Simulation summary

monoclinic NaCr₃O₈(001) surface (C2/m, monoclinic), half a layer of Na termination above O, from the bulk band edges; r2SCAN+U; electron affinity: 4.05 eV
cubic Zn₄OS₃(100) surface (P4̄3m, cubic), half a layer of Zn termination above OS, from the bulk band edges; r2SCAN; VBM depth below vacuum: 5.62 eV
CdBeS2 (I-42d), S on Cd's site; r2SCAN with HSE06 band edges; free-to-bound emission linewidth at 300 K (hole capture in charge state -1): 0.57 eV
molybdenite (molybdenum(IV) sulfide) (P6₃/mmc, hexagonal), nitrogen–tantalum complex (N_S–Ta_Mo); HSE06; binding energy E_b (N_S⁰ + Ta_Mo⁻ + h⁺ → (N_S-Ta_Mo)⁰, energy released on pairing): 0.35 eV; binding energy E_b (N_S⁰ + Ta_Mo⁻ → (N_S-Ta_Mo)⁻, energy released on pairing): 0.07 eV; binding energy E_b (N_S⁻ + Ta_Mo⁻ → (N_S-Ta_Mo)²⁻, energy released on pairing): -0.47 eV